First-principles data

Ca1 K2 P2 Yb1 (P4̄m2) by HSE06 -> calculated bandgap 1.57 eV
C₃₂H₂₄N₂O₂ (C2) by r2SCAN+rVV10 -> hole effective mass at 4 degrees from the direction perpendicular to the ab plane 3.8 m0, effective hole mass parallel to b 7.1 m0, hole band mass in a direction inclined at 4° to [100] 22 m0
NaBr·H2O (Pmma) by HSE06 -> calculated E_g (direct) 5.66 eV, calculated E_g^SOC 5.53 eV
Cu1 Mg1 Pt1 Zr1 (F4̄3m) by r2SCAN -> imaginary part of the interband dielectric function at 3 eV 11, imaginary part of the interband dielectric function at 5 eV 11
MgPt2Ag (P4/mmm) by r2SCAN -> elastic constant C11 214 GPa, elastic constant C12 138 GPa, elastic constant C13 131 GPa, elastic constant C33 215 GPa, elastic constant C44 81.1 GPa, elastic constant C66 95.1 GPa
Mg2 S1 Se2 Zn1 (Cmc2₁) by r2SCAN shifted to the HSE06 gap -> lowest photon energy with direct absorption coefficient α_dir ≥ 1 μm⁻¹ 3.60 eV, calculated excess of the optical onset over the energy gap 0.06 eV, lowest photon energy with direct absorption coefficient α_dir ≥ 10 μm⁻¹ 4.71 eV, α_direct at λ = 589 nm 0.00 per μm, theoretical maximum power conversion efficiency of a 0.5 μm thick solar cell from direct absorption 0.9 %
O4 Sb1 Ta1 (Pc) by r2SCAN -> conduction-band density-of-states effective mass 2.2 m0, effective DOS N_c (T = 300 K) 8e+19 per cm³, splitting between the lowest and second-lowest conduction bands 0.34 eV, hole effective mass 1.0 m0, DOS effective mass m*_DOS (holes) 1.3 m0, effective density of states in the valence band at 300 K 3.7e+19 per cm³
Cl6 Cs2 Na1 V1 (Fm3̄m) by r2SCAN+U+rVV10 -> elastic constant C11 51.8 GPa, elastic constant C12 14.9 GPa, elastic constant C44 15.0 GPa
Cr1 Hf1 S6 Sc2 (R3) by r2SCAN shifted to the HSE06 gap -> n(E ⊥ c) at 589 nm 2.65, index of refraction for c-polarized light (589 nm) 2.37
L12 Pt₃Cu (Pm3̄m) by r2SCAN -> Fermi-level density of states g(E_F) in the presence of SOC 0.84 per eV per atom, E_coh with spin-orbit coupling 4.95 eV per atom
Rb5 S5 U1 (C2/m) by r2SCAN+rVV10 -> electron effective mass along [010] 2.4 m0
Cu5 Nd5 O13 (P2/m) by HSE06 (remark: 4f levels left out) -> calculated bandgap 0.29 eV
Ga3 Zn1 Zr3 (C2/m) by r2SCAN -> reflectivity (450 nm) 43 %, reflectivity (550 nm) 45 %, reflectivity (633 nm) 49 %, reflectivity (650 nm) 49 %
CoSeS (P213) by r2SCAN -> calculated bandgap 0.00 eV
Au3GaAl2 (P21/m) by r2SCAN -> Al 3p orbital occupancy per atom 2.2, DOS-weighted average of E − E_F over occupied Al 3p states -4.39 eV
Ag4 Pt1 Zn5 (P4/mmm) by r2SCAN -> first-neighbor distance r(Pt–Zn) 2.65 Å, first-neighbor distance r(Ag–Zn) 2.76 Å
Cl1 Lu1 O3 Se1 (Pnma) by r2SCAN shifted to the HSE06 gap -> n_a(589 nm) 1.80, refractive index for 589 nm light polarised parallel to the b-axis 1.84, index of refraction for c-polarized light (589 nm) 1.90
CaLa5Mg4 (P4/mmm) by r2SCAN -> ρλ figure of merit along the worst transport axis 248 ×10⁻¹⁶ Ω m²
Ni9 Sn1 Ta2 (P4/mmm) by r2SCAN -> plasma frequency ω_p 1.99 eV, r.m.s. Fermi speed 2.17 ×10⁵ m/s, λ × ρ_0 30.3 ×10⁻¹⁶ Ω m², ω_p,min 1.04 eV, maximum plasma frequency 2.32 eV, resistivity × MFP along the best axis 22.7 ×10⁻¹⁶ Ω m²
Mg5NiAg2 (Pbam) by r2SCAN -> Ni 3d orbital occupancy per atom 9.2, DOS-weighted average of E − E_F over occupied Ni 3d states -1.43 eV, Ag 4d orbital occupancy per atom 9.9, DOS-weighted average of E − E_F over occupied Ag 4d states -5.51 eV
La2 S2 Te1 (P3̄m1) by r2SCAN+rVV10 -> valence-band separation E_v1 − E_v2 0.22 eV
guanidinium tribromocadmate (CdCN₃H₆Br₃) (C2/c) by HSE06 -> calculated bandgap 4.48 eV
Ca3 Sc1 Te4 (Cmmm) by r2SCAN+rVV10 (remark: metallic, and in good metals electrons carry most of the heat) -> Pugh ratio (K/G) 1.51, P-wave velocity V_P 4.30 km/s, S-wave velocity V_S 2.55 km/s, average sound speed v_avg 2.83 km/s, T_D 271 K, minimum lattice thermal conductivity 0.54 W/(m K)
Na2CaMnCl6 (R3) by r2SCAN+U+rVV10 -> enthalpy of formation -2.13 eV per atom
Bi2 Cr1 S6 Tl3 (C2/m) by r2SCAN+rVV10 -> first-neighbor distance r(Cr–S) 2.46 Å, first-neighbor distance r(Bi–S) 2.79 Å, first-neighbor distance r(Tl–S) 3.11 Å
RbNiCl3 (P63/mmc) by r2SCAN+U -> Rb 4p orbital occupancy per atom 6.0, band center ε_4p − E_VBM of occupied Rb states -8.90 eV, Ni 3d orbital occupancy per atom 8.3, band center ε_3d − E_VBM of occupied Ni states -2.92 eV, Cl 3p orbital occupancy per atom 5.6, band center ε_3p − E_VBM of occupied Cl states -1.65 eV
Ba2 Bi4 Pd1 Rh1 (Amm2) by r2SCAN+rVV10 -> bulk modulus B_0 57 GPa
Mn2 Nb1 (Fd3̄m) by r2SCAN -> average volume of niobium atoms by Bader partitioning 16.4 Å³, average volume of manganese atoms by Bader partitioning 13.8 Å³
Tl2PbMgBr6 (P21/c) by r2SCAN+rVV10 -> energy above the hull (EAH) 36 meV per atom, cohesion energy 3.04 eV per atom, crystal density 5.87 g/cm³, SOC-corrected formation energy -1.127 eV per atom
Bi1 Ni1 O6 U1 (P3̄) by r2SCAN+U -> m_e* 2.80 m0
Fe4Si (I4/m) by r2SCAN -> imaginary part of the interband dielectric function at 0.5 eV 75, imaginary part of the interband dielectric function at 0.75 eV 38, imaginary part of the interband dielectric function at 1 eV 26, imaginary part of the interband dielectric function at 1.25 eV 21, imaginary part of the interband dielectric function at 1.5 eV 18, imaginary part of the interband dielectric function at 2 eV 17
Al1 Au6 Zn5 (C2/m) by r2SCAN -> optical dielectric constant (real part, 633 nm) -14, imaginary part of the dielectric constant at a wavelength of 633 nm 20